DFT results

We ran r2SCAN+rVV10 on ZrSe2 (P63mc, No. 186) and found that its in-plane (ab) electron effective mass is 0.42 m_0 and its effective electron mass in the c direction is 34 m_0.
When Ba3UZrS6 (R-3c) is calculated with r2SCAN+rVV10, the in-plane (ab) electron effective mass is 2.5 m_0 and the effective electron mass in the c direction is 0.67 m_0.
When ZnNi2TeO6 (Pnnm) is calculated with r2SCAN+U, the electron effective mass along b is 0.33 m_0, the m_e* along a is 0.37 m_0 and the effective electron mass in the c direction is 0.37 m_0.
When AgPtF6 (C2/m, No. 12) is calculated with r2SCAN, the effective electron mass in the c direction is 2.9 m_0 and the electron effective mass along b is 9.8 m_0.
We ran r2SCAN on NaLiMgSe2 (P3m1, No. 156) and found that its in-plane (ab) electron effective mass is 0.23 m_0 and its effective electron mass in the c direction is 0.27 m_0.
We ran r2SCAN on Dy3S2Cl5 (Pnma, No. 62) and found that its effective electron mass in the c direction is 2.2 m_0, its electron effective mass along b is 2.2 m_0 and its m_e* along a is 3.1 m_0.
We ran r2SCAN on RbVO2(SO4) (P212121, No. 19) and found that its m_e* along a is 0.52 m_0.
We ran r2SCAN+rVV10 on Na2Li3TlBr6 (C2/m, No. 12) and found that its effective electron mass in the c direction is 0.31 m_0, its electron effective mass along b is 0.52 m_0 and its m_e* (⊥ bc) is 22 m_0.
When LaFeWO6 (Pc, No. 7) is calculated with r2SCAN+U, the electron effective mass in a direction tilted 12 degrees from the perpendicular to the ab plane is 2.1 m_0, the electron m* at 12° relative to the a axis is 2.7 m_0 and the electron effective mass along b is 3.4 m_0.
We ran r2SCAN on Li2ZnSnSe4 (Pc) and found that its electron effective mass in a direction tilted 4 degrees from the perpendicular to the ab plane is 0.32 m_0, its electron m* at 4° relative to the a axis is 0.33 m_0 and its electron effective mass along b is 0.48 m_0.
We ran r2SCAN on AcScMoO6 (P312) and found that its in-plane (ab) electron effective mass is 3.6 m_0 and its effective electron mass in the c direction is 1.8 m_0.
When Na2LiZnBr5 (Cmc21, No. 36) is calculated with r2SCAN+rVV10, the m_e* along a is 0.25 m_0, the effective electron mass in the c direction is 0.35 m_0 and the electron effective mass along b is 0.70 m_0.
We ran r2SCAN+rVV10 on C24H40N2O12 (P-1, No. 2) and found that its electron m* at 6° relative to the a axis is 21 m_0 and its effective mass of electrons at an angle of 18° to the crystallographic b axis is 39 m_0.
We ran r2SCAN+U on Li2Mn5O10 (P-1, No. 2) and found that its electron effective mass along [110] is 1.4 m_0 and its effective mass of electrons at an angle of 3° to [1−10] is 4.8 m_0.
When CrNbO4 (Pbcn, No. 60) is calculated with r2SCAN+U, the m_e* along a is 1.9 m_0, the effective electron mass in the c direction is 3.4 m_0 and the electron effective mass along b is 9.8 m_0.
When Li3YNp2Se6 (C2/m, No. 12) is calculated with r2SCAN, the m_e* along a is 0.32 m_0, the electron effective mass along b is 0.32 m_0 and the effective electron mass along c* is 0.58 m_0.
We ran r2SCAN on Pb4Sn2Ta2O13 (Imm2, No. 44) and found that its m_e* along a is 0.33 m_0, its electron effective mass along b is 0.37 m_0 and its effective electron mass in the c direction is 0.38 m_0.
We ran r2SCAN on Pb2V2O5(SeO3)2 (P-1, No. 2) and found that its effective mass of electrons at an angle of 6° to [01−1] is 5.5 m_0, its effective mass of electrons at an angle of 22° to [011] is 9.4 m_0 and its electron m* at 9° relative to the a axis is 35 m_0.
We ran r2SCAN+rVV10 on AgPbOBr (P4/nmm, No. 129) and found that its in-plane (ab) electron effective mass is 0.28 m_0 and its effective electron mass in the c direction is 0.32 m_0.
When AuAsS4 (P-1, No. 2) is calculated with r2SCAN+rVV10, the effective mass of electrons at an angle of 18° to [1−1−1] is 0.44 m_0, the effective mass of electrons at an angle of 15° to [1−11] is 1.6 m_0 and the effective mass of electrons at an angle of 7° to [110] is 11 m_0.
When HfZr2N4 (Cmcm, No. 63) is calculated with r2SCAN, the m_e* along a is 0.34 m_0, the electron effective mass along b is 0.44 m_0 and the effective electron mass in the c direction is 0.57 m_0.
When C14H10O4S2 (C2/c, No. 15) is calculated with r2SCAN+rVV10, the electron effective mass along b is 1.5 m_0, the effective mass of electrons at an angle of 6° to [10−1] is 5.5 m_0 and the effective mass of electrons at an angle of 3° to [101] is 32 m_0.
When NiGaCrO4 (Imma, No. 74) is calculated with r2SCAN+U, the electron effective mass along b is 0.84 m_0, the m_e* along a is 1.1 m_0 and the effective electron mass in the c direction is 2.1 m_0.
When KAgMgCl6 (C2, No. 5) is calculated with r2SCAN+rVV10, the electron effective mass along b is 1.6 m_0, the effective mass of electrons at an angle of 8° to [101] is 18 m_0 and the effective mass of electrons at an angle of 8° to [10−1] is 33 m_0.
We ran r2SCAN+rVV10 on CaSn5Te6 (C2/m) and found that its effective mass of electrons at an angle of 8° to [10−1] is 0.13 m_0, its electron effective mass along b is 0.29 m_0 and its effective mass of electrons at an angle of 8° to [101] is 0.30 m_0.
We ran r2SCAN+rVV10 on HgRuBr2F4 (C2/m, No. 12) and found that its electron effective mass along b is 12 m_0.
When MgHg2Se3 (Imm2, No. 44) is calculated with r2SCAN+rVV10, the m_e* along a is 0.065 m_0, the electron effective mass along b is 0.079 m_0 and the effective electron mass in the c direction is 0.085 m_0.
We ran r2SCAN+rVV10 on (NH4)2CO3·H2O (Pnma) and found that its m_e* along a is 0.59 m_0, its effective electron mass in the c direction is 0.62 m_0 and its electron effective mass along b is 0.67 m_0.
We ran r2SCAN+rVV10 on KAgHfSe2S (P21/m, No. 11) and found that its electron effective mass along b is 0.33 m_0, its electron m* at 4° relative to the a axis is 0.74 m_0 and its electron effective mass in a direction tilted 4 degrees from the perpendicular to the ab plane is 3.9 m_0.
We ran r2SCAN+rVV10 on Bi3InS6 (Cmc21) and found that its m_e* along a is 0.46 m_0, its electron effective mass along b is 0.61 m_0 and its effective electron mass in the c direction is 1.2 m_0.
When V2OF7 (Cm) is calculated with r2SCAN+U+rVV10, the effective electron mass in the c direction is 3.7 m_0 and the electron effective mass along b is 40 m_0.
When Cs2BaCd2O4 (C2/m) is calculated with r2SCAN, the effective mass of electrons at an angle of 21° to [101] is 0.27 m_0, the effective mass of electrons at an angle of 2° to [10−1] is 0.59 m_0 and the electron effective mass along b is 0.60 m_0.